interstitial carbon near the interfaces of SiO₂ on the polar basal faces of 4H-SiC, 4.5 Å from the C-face 4H-SiC (0001̄) interface (interface 2) into the amorphous SiO₂, (1 O + 1 Si) bonded at q = +2, (1 O + 2 Si) bonded at q = -2; HSE06 (remark: one site in one model; one charge is only metastable; includes a wider rearrangement of the stack; not converged with the cell's size; this method missed its lab check); E(+2/+1) − EV in terms of the 4H-SiC valence band edge: -0.07 eV; +2/+1 transition level below the CBM of 4H-SiC: 3.20 eV; +2/+1 CTL referenced to the VBM of amorphous SiO₂: 2.11 eV; depth of the (+2/+1) defect level below the conduction band edge of amorphous SiO₂: 5.36 eV